Calculated properties

1. Si dangling bond (backed by three O) with added SH near the interface of SiO2 on Si0.75Ge0.25(001) strained to Si, a-SiO2 side of interface 2, d = 3.6 Å: r2SCAN (remark: one site in one model; shallow levels aren't counted; a lower structure may be missing; its depth differs with its charge) charge state stable throughout the band gap of Si0.75Ge0.25 0.00 e